rev-vdW-DF2 run on CH₃CCC(CH₃)O* dissociation to CH₃CCCCH₃* + O* at the (110) surface of molybdenum (remark: not checked against measurements) finished: energy change of the surface reaction, each species adsorbed on its own = -1.42 eV
rev-vdW-DF2 run on In4 cluster on defective freestanding 1L-MoS₂, with 1 of every 16 top-face S atoms missing, lowest total energy among the structures sampled, no cluster-surface reaction (remark: the same calculation in r2SCAN+rVV10 missed its lab check; the flat form isn't level) finished: Eb/n relative to isolated gas-phase atoms (positive = bound) = 2.21 eV